Computed values

* cubic CoSi2 (cobalt disilicide) (Fm-3m), (111) cleavage through a layer of substitutional Ge on Si sites, fluorite-type, areal density 2.05 nm⁻² of Ge (1 in 4 primitive cells of the plane), charge-neutral, split between layers 1.53 Å apart, Si termination on both halves, Ge incorporated in the uncleaved crystal: r²SCAN net Bader charge of germanium 0.22 e, nearest Ge–Co separation 2.332 Å, out-of-plane expansion at the sheet 0.00 Å
* hexagonal NbSi2 (niobium disilicide) (P6_222), germanium diffusion by exchange with a vacancy, substitutional on the Si site, paired with V_Si: r²SCAN Bader charge on Ge at the saddle point -0.51 e, Ge magnetic moment at the saddle point 0 μB, defect relaxation volume in the saddle-point configuration 2.1 Å3, nearest germanium-silicon distance at the transition state 2.60 Å, nearest germanium-niobium distance at the transition state 2.62 Å
* hexagonal AlN (aluminium nitride) (P6_3mc), (10-10) cleavage through a layer of substitutional Ge on Al sites, wurtzite, 1.62 Ge atoms/nm² (1 per 4 primitive surface cells), charge-neutral supercell, cleavage across an interlayer spacing of 1.79 Å, both faces terminated by Al and N, Ge in the bulk before cleavage: r²SCAN net Bader charge of germanium 1.48 e, nearest Ge–N separation 1.977 Å, μ(Ge) 0.21 μB, out-of-plane expansion at the sheet 0.04 Å
* diamond-cubic Ge (Fd-3m), B on Ge's site next to interstitial Li, at the measured lattice, charge 0: r²SCAN 3-atom average of the Ge net atomic charge (Bader) at 2.1 Å from the defect center 0.03 e, 3-atom average of the Ge net atomic charge (Bader) at 3.1 Å from the defect center -0.15 e, net Bader charge of one germanium atom located 3.3 Å from the centre of the defect 0.13 e, 3-atom average of the Ge net atomic charge (Bader) at 3.7 Å from the defect center -0.06 e, net Bader charge of one germanium atom located 4.1 Å from the centre of the defect 0.00 e, 3-atom average of the Ge net atomic charge (Bader) at 4.9 Å from the defect center -0.01 e